DFT results

We ran PBEsol on ordered Ge0.5SiSn0.5C (space group P3m1) (+1.2% biaxial strain in the (0001) plane) and found that its density of states within about 0.2 eV of the Fermi level is 0.129 states/eV per atom, its energy relative to the unstrained cell is 3.223 meV/atom and its mean in-plane stress, positive in tension is 2.956 GPa. When ordered In0.25Ga0.75Se (space group P3m1) (-0.5% biaxial strain in the (0001) plane) is calculated with PBE+D3(BJ), the strain normal to the (0001) plane is 0.313 %.